Computed values

Compound	System	Method	Remark	Result
reaction Hf(CH3O)(MeCp)2(CH3)(NH2)* + H* → Hf(CH3O)(MeCp)2(NH2)* + CH4* on Hf/N-terminated HfN(100)	-	harmonic transition-state theory on RPBE//rev-vdW-DF2	a lower path, on which other bonds change too, may exist; further bonds break past the saddle	log10 of the forward rate coefficient in s⁻¹ per surface site at 200 °C, for unit coverages of the reactants -5.1; log10 of the forward rate coefficient in s⁻¹ per surface site at 300 °C, for unit coverages of the reactants -2.0; log10 of the forward rate coefficient in s⁻¹ per surface site at 400 °C, for unit coverages of the reactants 0.3; log10 of the site-normalized backward rate constant in s⁻¹ at unit coverages, 300 °C -7.1
non-crystalline In–Ga–Zn oxide with [In]:[Ga]:[Zn] = 1:2:1	In atom (bonded to 5 O; 3.64 Å from the defect) at interstitial H (charge -1; as H on metal; nearest metals Ga at 1.6 Å, Zn at 2.2 Å, Zn at 2.6 Å, Ga at 3.1 Å and Ga at 3.2 Å)	LAK on r2SCAN geometries	such values missed their lab check, which had only other elements; a learned potential made the glass; usually not the lowest form at this charge; includes a lasting rearrangement of the glass	quadrupole coupling constant C_Q of ¹¹⁵In -84 MHz
a single Ga adatom on Au(111)	-	r2SCAN+rVV10	-	energy change upon incorporation by exchange with a surface atom 0.256 eV
an O vacancy near the interface of monoclinic HfO2(001) on amorphous SiO2	5.9 Å into the monoclinic HfO2 from interface 1	HSE06	one site in one model; this method missed its lab check	(+2/+1) charge transition level above the VBM of monoclinic HfO2 3.57 eV; (+1/0) charge transition level above the VBM of monoclinic HfO2 4.05 eV; (0/-1) charge transition level above the VBM of monoclinic HfO2 5.43 eV; (-1/-2) charge transition level above the VBM of monoclinic HfO2 5.56 eV
F-43m AlP containing 7.6×10²⁰ cm⁻³ of C_Al defects (3.12% of Al sites)	periodic array of neutral dopants, at the undoped r2SCAN lattice, no spin-orbit coupling	TASK on r2SCAN geometries	not checked against measurements; other states lie between the host-like edges	calculated doping-induced band gap change between the host-like band edges -0.046 eV
non-crystalline In–Ga–Zn oxide with [In]:[Ga]:[Zn] = 2:3:1	Zn atom (bonded to 4 O at 1.89 to 2.14 Å), defect-free, quenched sample 4	r2SCAN	such values missed their lab check; a learned potential made the glass	⁶⁷Zn quadrupole coupling constant (C_Q) 35.5 MHz; electric field gradient asymmetry parameter 0.06
4H-SiC(000-1), with one H on each top C atom, after adsorbing 12.2 O per nm²	0.98 nm² cell	r2SCAN+rVV10	a rebuilt layer, which a real surface needn't reach; on the hexagonally stacked one of this polytype's two terraces	total number of ruptured back bonds in the cell 70
otherwise H-covered Si(001)-2×1	reaction Ge2H5* + H* → GeH2* + GeH4(g) (elimination from an adsorbed fragment; the group's GeH3 leaves with the other site's H, and its Ge atom bonds to that site) at the two atoms of one dimer (Si-Ge2H5 and Si-H), 2.36 nm² cell	r2SCAN+rVV10	other bonds change too	ZPVE correction to the reaction energy to the separated products -0.08 eV